Ti-decorated Σ13 [001](320) symmetrical tilt boundary in fcc copper, substitutional at Cu site, 4.34 solute atoms/nm²
functional: PBEsol + Landauer transport
remark: the same calculation in r2SCAN missed its lab check on pure metals' clean boundaries; may not be converged
ΔRA relative to the clean boundary: 0.574 fΩ m²
ASR (area-specific resistance): 0.689 fΩ m²
1 − T̄ (T̄ = mean electron transmission probability): 44.6 %
Landauer conductance per unit area: 0.6472 ×10¹⁵ S/m²

bcc Mo Σ5 (310)[001] symmetrical tilt grain boundary containing H, interstitial solute, areal density 1.27 nm⁻²
functional: PBEsol + Landauer transport
remark: the same calculation in r2SCAN missed its lab check on pure metals' clean boundaries
ΔRA relative to the clean boundary: 0.028 fΩ m²
ASR (area-specific resistance): 0.665 fΩ m²
1 − T̄ (T̄ = mean electron transmission probability): 45.7 %
Landauer conductance per unit area: 0.6874 ×10¹⁵ S/m²